Computed values

HSE06 hybrid DFT gives B on Si's site next to B on Si's site in HfSiO4 [I41/amd] (charge -1, spin 1/2, about C1 symmetry, nucleus: O with 1 B at 1.50 Å and 2 Hf at 2.08 to 2.22 Å, 2.86 Å from the atom with the most spin) (remark: this charge is never the stable one) a ¹⁷O hyperfine coupling (A_xx + A_yy + A_zz)/3 of -4.26 MHz, a ¹⁷O anisotropic HFCC A_aniso (A∥ = A_iso + 2A_aniso) of -4.94 MHz, an eQV_zz/h at the ¹⁷O nucleus of -3.65 MHz, a nuclear quadrupole coupling asymmetry η of 0.75, a net spin within the atom's Voronoi cell of 0.026 electrons and an integrated s spin density inside the atomic PAW sphere of 0.001 electrons.
HSE06 hybrid DFT predicts that C on O's site next to N on O's site in monoclinic ZrO2 [P21/c] (charge +2, spin 1/2, on the O site with 3 Zr at a mean 2.09 Å and the O site with 3 Zr at a mean 2.09 Å, about C1 symmetry, nucleus: O with 4 Zr at 2.12 to 2.37 Å, 3.53 Å from the atom with the most spin) has a ¹⁷O hyperfine coupling (A_xx + A_yy + A_zz)/3 of -5.13 MHz, a ¹⁷O anisotropic HFCC A_aniso (A∥ = A_iso + 2A_aniso) of -1.55 MHz, an eQV_zz/h at the ¹⁷O nucleus of -0.57 MHz, a nuclear quadrupole coupling asymmetry η of 0.70, a net spin within the atom's Voronoi cell of 0.010 electrons and an integrated s spin density inside the atomic PAW sphere of 0.001 electrons.